{"compound": "orthorhombic CaV3Sb4", "space_group": "Fmmm, #69", "method": "DFT (r2SCAN)", "density of states within about 0.4 eV of the Fermi level [states/eV per atom]": 0.749}